Computed values

HSE06-D3//r²SCAN+rVV10 run on EtSH adsorbed on hydroxylated wurtzite ZnO(10-10), with 3.0 terminal OH, 3.0 bridging OH and 3.0 H2O per nm², molecular adsorption, coverage 0.75 nm⁻² (remark: not checked against measurements; at best metastable, as a reacted form is lower in r2SCAN+rVV10) finished: adsorption energy, negative when adsorption is favourable = -0.51 eV